{"formula": "TiN", "case": "+0.75% biaxial strain parallel to (001)", "xc": "revTPSS", "N(E) within ~0.2 eV of EF [states/eV per atom]": 0.420, "average band velocity magnitude at EF [10⁵ m/s]": 7.110, "strain-induced change in total energy [meV atom⁻¹]": 1.572, "avg. in-plane stress (+ = tension) [GPa]": 4.931}
{"formula": "Sr2HfSnO6", "sg": "P4/m", "xc": "MACE-MPA-0 (machine-learned potential)", "ΔHf [eV atom⁻¹]": -2.96}
{"formula": "Ti₂SiSn", "sg": "P-6m2", "xc": "DFT (LDA)", "V/N [A^3/atom]": 16.7}
{"formula": "TiGe₂", "sg": "I4/mmm", "xc": "WC", "N(E) within ~0.2 eV of EF [states/eV per atom]": 0.650, "average band velocity magnitude at EF [10⁵ m/s]": 4.426}
{"formula": "Ge₂ZrNbO₆", "sg": "Pmm2", "xc": "r2SCAN+rVV10", "N(E) within ~0.2 eV of EF [states/eV per atom]": 0.220}
{"formula": "MgLiAs", "sg": "P4/nmm", "case": "with the lattice vectors of LiMgSb", "xc": "DFT-PBEsol", "elastic constant C44 [GPa]": 3.80}
{"formula": "PdPt5", "sg": "P-6m2", "xc": "SevenNet-l3i5 (machine-learned potential)", "frequency of the lowest Γ-point optical mode (negative values denote imaginary frequencies) [cm-1]": 33.04}
{"formula": "NiTi₂HfSi₄", "sg": "Pm", "xc": "DFT-r2SCAN", "remark": "doubtful: it includes the strain energy of another functional's geometry", "ΔHf [eV atom⁻¹]": -0.52}
{"formula": "Si₂CGe", "sg": "I-42d", "case": "+1.5% biaxial strain parallel to (100)", "xc": "DFT (LDA)", "strain-induced change in total energy [meV atom⁻¹]": 5.254, "avg. in-plane stress (+ = tension) [GPa]": 3.816}
{"formula": "FeInO₃", "sg": "R3c", "case": "collinear AFM, moments changing sign from one (0001) plane to the next", "xc": "DFT (LDA)", "remark": "doubtful", "net magnetization [μ_B/atom]": 0.00}
{"formula": "Ta2WC3", "sg": "P-3m1", "xc": "DFT-r2SCAN", "N(E) within ~0.2 eV of EF [states/eV per atom]": 0.362}
{"formula": "Na₄TeO₅", "sg": "P-1", "xc": "DFT-PBE", "distance from O to its farthest first-shell neighbor [angstrom]": 2.114}
{"formula": "WMoSe4", "case": "sheet, +3% biaxial strain in its plane", "xc": "DFT-PBE", "ionisation energy [eV]": 5.22}
{"formula": "GaAlAs2", "sg": "Pm", "xc": "SevenNet-l3i5+D3(BJ) (machine-learned potential)", "energy relative to the ordered Cm structure [meV atom⁻¹]": 0.012}
{"formula": "VOS", "sg": "Pmn2₁", "xc": "vdW-DF", "calculated bandgap energy [eV]": 0.00}
{"formula": "BiSb", "sg": "P6₃/mmc", "xc": "DFT-PBEsol", "calculated bandgap energy [eV]": 0.00}
{"formula": "Ti₃ZrO₈", "sg": "Cmmm", "case": "-2.4% biaxial strain parallel to (010)", "xc": "PET-OMat-S (machine-learned potential)", "V/N [A^3/atom]": 10.8}
{"formula": "RbMn2VO7", "sg": "P2/c", "xc": "DFT-r2SCAN", "calculated Eg sampled on the k-grid (possibly larger than the full-zone gap, set to 0 when less than 0.1 eV) [eV]": 0.11}
{"formula": "Sn₄La₃", "sg": "Cmcm", "case": "uniaxial [010] strain of -1.5%", "xc": "MACE-MPA-0 (machine-learned potential)", "V/N [A^3/atom]": 30.8}
{"formula": "Sn₂S₃Se", "sg": "P3m1", "case": "+3% biaxial strain parallel to (11-20)", "xc": "PBE+D3(BJ)", "strain along the (11-20) plane normal [%]": -0.918}
{"formula": "Sr4Bi2PN", "sg": "Amm2", "xc": "DFT-PBE", "V/N [A^3/atom]": 31.3}
{"formula": "Ge₂SSe", "case": "sheet, biaxial strain ε∥ = +2%", "xc": "DFT-r2SCAN", "remark": "doubtful: it relaxed to a cell whose proportions differ from the given one's by over 8%", "strain-induced change in total energy [meV atom⁻¹]": 4.987, "average in-plane stress (tensile positive) [N/m]": 0.867}
{"formula": "MnCoNi2", "sg": "Pmmm", "case": "+0.5% uniaxial strain along [001]", "xc": "PW91", "net magnetization [μ_B/atom]": 0.00}
{"formula": "In₂GeSiO₇", "sg": "Cm", "case": "+1.6% biaxial strain parallel to (001)", "xc": "HSE06@PBE", "calculated bandgap energy [eV]": 4.11}
{"formula": "TaScC₂", "sg": "R-3m", "xc": "PET-OMAD-S (machine-learned potential)", "bulk modulus B0 [GPa]": 225}
{"formula": "rutile MgF₂", "case": "+1.6% [110] uniaxial strain, lateral dimensions fixed", "xc": "DFT-PBE", "frequency of the lowest Γ-point optical mode (negative values denote imaginary frequencies) [cm-1]": 96.26, "average electronic part of the relative permittivity": 1.968, "static refractive index n(0) averaged over directions": 1.403, "experimental value": "unstrained MgF2 (P42/mnm): refractive index = 1.38 (at 500 nm); unstrained MgF2 (rutile, P42/mnm): electronic permittivity = 1.91"}
{"formula": "Y3In4AlN8", "sg": "C222", "case": "+4.5% uniaxial strain along [100]", "xc": "DFT-PBEsol", "strain-induced change in total energy [meV atom⁻¹]": 16.48, "uniaxial normal stress (compression negative) [GPa]": 8.831}
{"formula": "TiZr₂SiO₈", "sg": "I-4", "xc": "DFT-PBEsol", "CBM effective mass [m_e]": 2.38}
{"formula": "WVC₂", "sg": "R-3m", "xc": "DFT-PBE", "calculated bandgap energy [eV]": 0.00}
{"formula": "In", "sg": "Pm-3m", "xc": "DFT-PBE", "N(E) within ~0.2 eV of EF [states/eV per atom]": 0.560, "average band velocity magnitude at EF [10⁵ m/s]": 13.11, "elastic constant C11 [GPa]": 67.90, "elastic constant C12 [GPa]": 12.72, "elastic constant C44 [GPa]": -5.60}
{"formula": "CaCo2Si4O12", "sg": "C2", "xc": "r2SCAN+rVV10", "net magnetization [μ_B/atom]": 0.42}
{"formula": "Ti₄HfC₂N₃", "sg": "R3m", "xc": "PET-OMat-S (machine-learned potential)", "G_VRH [GPa]": 163.3, "isotropic Young's modulus in the Voigt–Reuss–Hill (VRH) scheme [GPa]": 403.2, "elastic constant C11 [GPa]": 467.7, "elastic constant C12 [GPa]": 146.1, "elastic constant C13 [GPa]": 148.8, "elastic constant C33 [GPa]": 456.7}